Computed values

Within LAK, europium monoxide (EuO) in Fm-3m (+1% axial strain along [111] at fixed cross-section) is found to have a net magnetization of 3.50 μ_B/atom. Experiment gives unstrained EuO (Fm-3m) a saturation moment per atom of 3.45 μB.
Within PBE, YTiFe2Co2 in Imm2 (on the lattice of YHfFe2Co2) (remark: doubtful) is found to have a net magnetization of 0.81 μ_B/atom.
Within LDA, Mn2PSbSe6 in R3 is found to have a net magnetization of 0.80 μ_B/atom.
Within PBEsol, BaCoCuO5Y in P4mm (uniaxial strain ∥ [100]: +3%) (remark: doubtful) is found to have a net magnetization of 0.03 μ_B/atom.